DFT results

Q: What does PBEsol+DMFT at 600 K with a fixed double counting, paramagnetic give for cubic manganese gallium nitride (Mn3GaN) (space group Pm-3m, No. 221)?
A: The theoretical paramagnetic-phase band gap from dynamical mean-field theory is 0.0 eV, the largest unscreened (instantaneous) local moment along one axis within DMFT is 3.28 Bohr magnetons and the DMFT persistent local moment is 2.95 Bohr magnetons.